Calculations on Os2As2TeSe [P-1, #2] with HSE06 yield a volume of 19 A^3/atom.

With PET-OMAD-S (machine-learned potential), we obtain for Hf6WSi [Pm-3, #200] a shear modulus (VRH average) of 45.10 GPa, a Young's modulus (Voigt–Reuss–Hill average) of 120.2 GPa, a second-order elastic constant C11 of 190.4 GPa, a second-order elastic constant C12 of 85.01 GPa, a second-order elastic constant C44 of 40.66 GPa and a Poisson's ratio (Voigt–Reuss–Hill average) of 0.333.

With r2SCAN, we obtain for Au2SnBi [P3m1, #156] an E_form of -0.1 eV per atom.

With PBEsol, we obtain for TaW7 [Cmmm, #65] an E_form of -0.1 eV per atom.

With PET-OMat-S (machine-learned potential), we obtain for Cr3Al4 [I4/mmm, #139] ((001) in-plane biaxial strain of -2.4%) a strain energy of 11.14 meV atom⁻¹ and a half-trace of the in-plane stress tensor (compression negative) of -5.638 GPa.

With r2SCAN+D4, we obtain for C7H5NS5 [P-1, #2] an electron effective mass m* of 1.64 m₀.

Calculations on Ni7Pd2 [P-62m, #189] with HSE06 (remark: doubtful: the cell isn't fully relaxed) yield a calculated band gap of 0.0 eV.

Calculations on Rb2CdPb [Cmcm, #63] with HSE06 yield a calculated band gap of 0.5 eV.

With HSE06, we obtain for Na2HgSiS3Se [Cm, #8] (remark: doubtful) a directional harmonic mean hole mass ⟨1/mh*⟩⁻¹ of 1.063 m₀.

Calculations on Pt2Ti3Al5 [P4/mmm, #123] with MACE-MPA-0 (machine-learned potential) yield an E_form of -0.6 eV per atom.

With r2SCAN, we obtain for AuBiOS [Cmme] a reflectance at 589 nm of 34.78 %, a n(589 nm) of 3.699, an imaginary part of the refractive index at 589 nm of 0.777, a n(193 nm) of 1.500 and an imaginary part of the refractive index at 193 nm of 2.199.

With B1WC, we obtain for ReTe2Cl12 [P-1, #2] (+1.2% uniaxial deformation along [001]) a net spin moment of 0.2 μB per atom.